DFT results

## Ti3O2 (R-3c), spin-orbit: if heavy
r2SCAN results
ρph(300 K) along the best-conducting direction (r2SCAN, SOC-corrected where applicable): 60.52 μΩ cm
resistivity along the most resistive direction divided by that along the least resistive (r²SCAN, any spin-orbit correction included): 1.28
phonon contribution to the resistivity at 77 K from Ziman's formula with the r2SCAN functional and any spin-orbit coupling (SOC) correction: 6.44 μΩ cm
temperature coefficient of the phonon-limited resistivity at 300 K (r2SCAN, with any spin-orbit correction): 0.415 % per K
τ_Drude(300 K): 21.6 fs
unscreened plasma frequency ωp from the r²SCAN functional: 1.79 eV

## BaMgZn12 (Fm-3c, No. 226), spin-orbit: if heavy
r2SCAN results
ρph(300 K) along the best-conducting direction (r2SCAN, SOC-corrected where applicable): 24.09 μΩ cm
resistivity along the most resistive direction divided by that along the least resistive (r²SCAN, any spin-orbit correction included): 1.00
Ziman resistivity ρe-ph at T = 77 K: 4.47 μΩ cm
temperature coefficient of the phonon-limited resistivity at 300 K (r2SCAN, with any spin-orbit correction): 0.352 % per K
electron transport relaxation time τtr at 300 K (Drude model, r2SCAN, incl. any SOC correction): 15.8 fs
ωp (r2SCAN + SOC correction, if any): 3.59 eV

## BNZr2 (Cmcm, No. 63)
r2SCAN results
ρph(300 K) along the best-conducting direction (r2SCAN, SOC-corrected where applicable): 25.67 μΩ cm

## B10S2Sc7 (P-6m2, No. 187), spin-orbit: if heavy
r2SCAN results
ρph(300 K) along the best-conducting direction (r2SCAN, SOC-corrected where applicable): 13.05 μΩ cm
resistivity along the most resistive direction divided by that along the least resistive (r²SCAN, any spin-orbit correction included): 3.35
phonon contribution to the resistivity at 77 K from Ziman's formula with the r2SCAN functional and any spin-orbit coupling (SOC) correction: 0.53 μΩ cm
temperature coefficient of the phonon-limited resistivity at 300 K: 0.527 % per K
electron transport relaxation time τtr at 300 K (Drude model, r2SCAN, incl. any SOC correction): 17.0 fs
ωp (r2SCAN + SOC correction, if any): 4.12 eV

## CNScTi (P4/mmm, No. 123), spin-orbit: if heavy
r2SCAN results
ρph(300 K) along the best-conducting direction (r2SCAN, SOC-corrected where applicable): 33.84 μΩ cm
resistivity along the most resistive direction divided by that along the least resistive (r²SCAN, any spin-orbit correction included): 1.13
phonon contribution to the resistivity at 77 K from Ziman's formula with the r2SCAN functional and any spin-orbit coupling (SOC) correction: 1.41 μΩ cm
temperature coefficient of the phonon-limited resistivity at 300 K: 0.498 % per K
electron transport relaxation time τtr at 300 K (Drude model, r2SCAN, incl. any SOC correction): 21.4 fs
ωp (r2SCAN + SOC correction, if any): 2.55 eV

## B4MgN2Sc2Zr (R-3m, No. 166), spin-orbit: if heavy
r2SCAN results
ρph(300 K) along the best-conducting direction (r2SCAN, SOC-corrected where applicable): 8.48 μΩ cm
resistivity along the most resistive direction divided by that along the least resistive (r²SCAN, any spin-orbit correction included): 16.59
phonon contribution to the resistivity at 77 K from Ziman's formula with the r2SCAN functional and any spin-orbit coupling (SOC) correction: 0.42 μΩ cm
temperature coefficient of the phonon-limited resistivity at 300 K: 0.560 % per K
electron transport relaxation time τtr at 300 K (Drude model, r2SCAN, incl. any SOC correction): 40.7 fs
ωp (r2SCAN + SOC correction, if any): 3.12 eV

## B2NTi2 (R-3m, No. 166), spin-orbit: if heavy
r2SCAN results
ρph(300 K) along the best-conducting direction (r2SCAN, SOC-corrected where applicable): 13.12 μΩ cm
resistivity along the most resistive direction divided by that along the least resistive (r²SCAN, any spin-orbit correction included): 1.53
phonon contribution to the resistivity at 77 K from Ziman's formula with the r2SCAN functional and any spin-orbit coupling (SOC) correction: 0.87 μΩ cm
temperature coefficient of the phonon-limited resistivity at 300 K (r2SCAN, with any spin-orbit correction): 0.474 % per K
τ_Drude(300 K): 8.6 fs
unscreened plasma frequency ωp from the r²SCAN functional: 5.76 eV

## rock-salt ScS (Fm-3m)
r2SCAN results
ρph(300 K) along the best-conducting direction (r2SCAN, SOC-corrected where applicable): 31.75 μΩ cm